crystal & method & remark & magnitude of the transition state's imaginary frequency (rigid slab) [cm-1] & net Bader charge on the adsorbate in the transition state [e] & zero-point correction to the forward barrier [eV] \\
\hline
reaction WH2Cp2* → WHCp2* + H* on W(110) & rev-vdW-DF2 & it probably has a faster way to split & 476 & -1.54 & -0.09 \\